Simulation summary

Task: estimate the r2SCAN+rVV10//rev-vdW-DF2 result for CH₃CH₂OH* on Ru(0001) at an acac precoverage of 2.5 nm⁻² (1.59 nm² cell, acac: acetylacetonate) (remark: the same calculation in rev-vdW-DF2 missed its lab check on clean surfaces).
Answer: binding energy to the surface (negative if bound) -1.07 eV

Q: What does r2SCAN+rVV10 give for a surface Zn atom (bonded to 3 O, and to O of the adsorbate; 0.8 Å below the adsorbate-free surface's top heavy atom) beside the adsorbed product of the step O-Sn(OMe)3* + H2O → O-Sn(OH)(OMe)2* + MeOH (earlier: Sn(OMe)4 monomer binds at O-H and loses OMe as MeOH) on a-InGaZnO₄ (6.9 OH/nm²) (surface coverage 0.86 nm⁻²) (remark: one small patch, and a learned potential made the glass; the surface is metastable, as it has a lower form; the product may have lower forms)?
A: The smallest bond length d(Zn–O) is 1.85 Å, the longest Zn–O bond length is 2.06 Å and the r(Zn_surf–O_ads) is 2.12 Å.

Task: estimate the r2SCAN+rVV10 result for a wurtzite Al₀.₈₆B₀.₁₄N(0001) film sandwiched between two W(111) electrodes under short-circuit boundary conditions (8 cation planes thick, ordered alloy with zigzag chains of the rarer cation, bcc W strained to fit the film, abrupt single-domain model, at the interface that the polarization points away from) (remark: not checked against measurements).
Answer: interfacial Al–W contact density (Al in the film, W in the electrode) 16.1 per nm², shortest Al(film)–W(electrode) distance 2.85 Å and average contact length d_avg from aluminum in the film to tungsten in the electrode 2.98 Å

Task: estimate the r2SCAN+rVV10 result for the reaction As(CH3)3(g) → As(CH3)2* + CH3* (dissociative adsorption; As(CH3)2 goes to the P atom and CH3 to the In atom) at two bonded surface atoms (bare In and bare P) on clean InP(110) (1.47 nm² cell) (remark: charges from the smooth valence density).
Answer: QTAIM charge on the reacting P atom at the transition state -0.85 e, QTAIM charge on the reacting In atom at the transition state 0.97 e, QTAIM charge on the reacting As atom at the transition state 0.84 e and QTAIM charge on the reacting C atom at the transition state -0.40 e

Q: What does DFT-r2SCAN give for the Cu_Al defect in cubic aluminum monophosphide (remark: the spin is unsure)?
A: The no. of unpaired electrons for defect charge -1 is 1 and the no. of unpaired electrons for defect charge -2 is 0.0.

Q: What does detailed balance with unit sticking on rev-vdW-DF2 give for SiF₃CH₃ adsorbed on the Pt(111) surface (remark: this method missed its lab check on binding energies)?
A: The log10(k_des/s⁻¹) at 200 °C is 12.7, the log10(k_des/s⁻¹) at 300 °C is 13.1 and the log10(k_des/s⁻¹) at 400 °C is 13.3.

Q: What does DFT-HSE06 give for the Al_Zr–Sc_Zr center in monoclinic zirconium(IV) oxide (charge -1, spin 1/2, about C1 symmetry, nucleus: Sc with 7 O at 2.06 to 2.37 Å, part of the defect, 2.37 Å from the atom with the most spin) (remark: transition-metal guests' couplings missed their lab check; this charge is never the stable one)?
A: The Fermi contact hyperfine coupling of ⁴⁵Sc is -9.36 MHz and the ⁴⁵Sc dipolar hyperfine coupling constant T (A∥ = a_iso + 2T) is 0.32 MHz.

Q: What does HISS give for the Si_2Ge≡Ge• dangling bond with added F, near the SiO₂/relaxed Si₀.₇₅Ge₀.₂₅(001) interface (d_int = 0.9 Å (in Si₀.₇₅Ge₀.₂₅, from interface #1)) (remark: one site in one model; one charge is only metastable; a lower structure may be missing; the passivant doesn't stay bonded at the defect; the defect moves or rebonds away from this site; the same calculation in HSE06 missed its lab check)?
A: The trap energy ET − EV for the 0/-1 transition, with respect to the Si₀.₇₅Ge₀.₂₅ valence band is 2.03 eV, the trap energy ET − EV for the 0/-2 transition, with respect to the Si₀.₇₅Ge₀.₂₅ valence band is 1.88 eV and the trap energy ET − EV for the -1/-2 transition, with respect to the Si₀.₇₅Ge₀.₂₅ valence band is 1.72 eV.

Q: What does DFT-r2SCAN give for Rh on Si's site in TiSi2 [Cmcm] (the lowest of the inequivalent sites, rich limits set by the pure elements or spontaneous vacancies, ignoring other compounds) (remark: not checked against measurements)?
A: The defect formation energy of dissolved Rh, Ti-rich chemical potentials, bulk Rh reference is -1.52 eV and the defect formation energy of dissolved Rh, Si-rich chemical potentials, bulk Rh reference is -0.82 eV.

Q: What does DFT-PBEsol give for a single W adatom at a close-packed step of V(110) (remark: the same calculation in r2SCAN+rVV10 missed its lab check on metal adatoms; one such structure, met by chance)?
A: The adsorption energy from the free atom, once it has entered or rearranged the surface is -8.670 eV.

Q: What does DFT-r2SCAN give for interstitial Zr at the Frank partial of vacancy type in Si [Fd-3m] (Burgers vector 1/3⟨111⟩, line along ⟨110⟩, fault plane (111), core structure: 5/7 ring, with every atom fourfold, one defect per 15.4 Å of line)?
A: The Zr nearest-neighbour distance at the dislocation core (q = 0) is 2.58 Å, the Loewdin partial charge of the zirconium atom at the dislocation core, for overall defect charge 0 is 0.50 e, the distance of the lowest-energy site from the dislocation core centre, charge state 0 is 1.6 Å and the excess Voronoi cell volume in the defect-free core at its preferred segregation site (charge state 0) is 1.1 %.

Task: estimate the r2SCAN+rVV10//rev-vdW-DF2 result for the loss of one H atom from adsorbed CH₃O to the Al/Ru-terminated RuAl(110) surface, leaving HCHO* and H* (remark: the same calculation in rev-vdW-DF2 missed its lab check; the slab's lower magnetic state isn't used).
Answer: activation barrier relative to the adsorbed reactant 0.56 eV

Q: What does DFT-r2SCAN give for an O atom (bonded to 1 In and 2 Ga; 3.23 Å from the defect) at an O vacancy (charge 0; the missing O was bonded to 1 In and 2 Zn; nearest metals Zn at 1.6 Å, Zn at 1.6 Å, In at 2.1 Å, Zn at 2.8 Å and In at 3.0 Å) in amorphous multicomponent oxide with In, Ga and Zn cations in a mole ratio of 1:1:2 (remark: such values missed their lab check; a learned potential made the glass)?
A: The ¹⁷O quadrupolar coupling constant C_Q is 5.71 MHz and the EFG asymmetry parameter η is 0.43.

Q: What does DFT-r2SCAN give for niobium(III) nitride [Fm3̄m] (sheared along [001] on (110), cell otherwise free to relax) (remark: in r2SCAN the structure is unstable, or nearly so, even before it's strained)?
A: The Cauchy shear stress at 15.8% shear strain is 10.1 GPa, the Cauchy shear stress at 17.5% shear strain is 10.5 GPa, the Cauchy shear stress at 21% shear strain is 12.6 GPa, the Cauchy shear stress at 24.5% shear strain is 16.0 GPa, the Cauchy shear stress at 28% shear strain is 20.4 GPa and the Cauchy shear stress at 31.5% shear strain is 26.1 GPa.

Task: estimate the r2SCAN+rVV10//rev-vdW-DF2 result for the splitting of surface-bound AlCl₃ into surface-bound AlCl₂ and Cl on the Al/Rh-terminated (110) face of RhAl already carrying 11.9 adsorbed fluorine atoms per square nanometer (slab cell with a surface area of 1.01 nm²) (remark: the same calculation in rev-vdW-DF2 missed its lab check on clean surfaces' barriers; the surface itself rearranges; counts from the reactant's rearranged layer; may include a further rebuilding of the surface; any barrier to entering the layer is left out).
Answer: transition-state energy referenced to the vapor-phase reactant -1.96 eV

Q: What does DFT-r2SCAN give for an added Zn atom in a-La₂O₃ (in charge state +2, mean value across supercells) (remark: a learned potential made the glass)?
A: The Bader charge of Zn at the transition state of migration is 1.17 e, the net spin moment at the migration saddle point is 0.0 Bohr magnetons, the minimum Zn–neighbour separation at the saddle point of the migration path is 1.86 Å and the distortion energy of the amorphous matrix at the saddle point for migration is 3.12 eV.

Q: What does r2SCAN-D4//ωB97X-D3(BJ) give for the gas-phase Rh(CH₂CHCH₂)₃ + Si₂Cl₆ silylation product complex before separation into Rh(CH₂CHCH₂)₂(SiCl₃) and SiCl₃CH₂CHCH₂ (calculated as a singlet) (remark: not checked against measurements)?
A: The ΔH(298 K) relative to separated reactants is -137.1 kJ mol⁻¹.

Task: estimate the r2SCAN-D4//ωB97X-D3(BJ) result for the complex of MoO₂ClI with TiCl₃I formed when MoO₂I₂ and TiCl₄ exchange ligands in the gas phase (calculated as a singlet) (remark: not checked against measurements).
Answer: ΔH(298 K) relative to separated reactants 10.0 kJ mol⁻¹

Q: What does harmonic transition-state theory on optB88-vdW//rev-vdW-DF2 give for CH₂NC* dissociation to CH₂* + CN* on Mo₅Si₃(110)-Si (remark: the same calculation in rev-vdW-DF2 missed its lab check on barriers)?
A: The log₁₀ of the forward rate constant kf (s⁻¹) at 200 °C is 0.5, the log₁₀ of the forward rate constant kf (s⁻¹) at 300 °C is 2.5, the log₁₀ of the forward rate constant kf (s⁻¹) at 400 °C is 4.0 and the log10 of the reverse rate constant in s⁻¹ at 300 °C, per site at unit coverages is -1.6.

Q: What does rev-vdW-DF2 give for CH₃CH₂OH* on Ir(111) at an acac precoverage of 3.1 nm⁻² (1.61 nm² cell, acac: acetylacetonate) (remark: this method missed its lab check on clean surfaces; the layer has a lower arrangement that the search missed; the search may have missed a lower arrangement of the layer; the clean surface's cell may differ in width)?
A: The adsorption energy difference from the bare surface (positive if weaker) is 0.30 eV.

Task: estimate the DFT-HSE06 result for the Hᵢ defect in rutile (titanium(IV) oxide) (total magnetization (μB): 0 for q = +1, 1 for q = 0) (remark: depends on the cell's size; from an extrapolated curve; such barriers missed their lab check, and real ones can be far lower).
Answer: classical e⁻ capture barrier (CCD curve crossing, q_initial = +1) 0.12 eV and Marcus barrier for conduction-band electron capture by the +1 charge state 0.13 eV

Q: What does DFT-r2SCAN give for an O atom (bonded to 3 Ga at 1.82 to 1.97 Å) in amorphous In-Ga-Zn oxide (In:Ga:Zn = 1:4:1) (defect-free, quenched sample 6) (remark: such values missed their lab check; a learned potential made the glass)?
A: The ¹⁷O quadrupolar coupling constant C_Q is 5.43 MHz and the EFG asymmetry parameter η is 0.33.

Q: What does DFT-r2SCAN give for the Os_C defect in tungsten monocarbide [P6̄m2] (remark: not checked against measurements)?
A: The dissolution energy of Os with bulk Os and diamond as reference states is 8.62 eV.

Q: What does rev-vdW-DF2//r2SCAN+rVV10 give for the reaction Sn* + 4 F* + SiBr4(g) → Sn vacancy + SnF3Br(g) + SiFBr3(g) at a top Sn atom (originally bonded to 6 F) on (001) facet of SnF₄ (1.65 nm² slab cell) (remark: r2SCAN+rVV10 missed its lab check on which materials etch)?
A: The ΔE_overall per atom removed is 2.18 eV.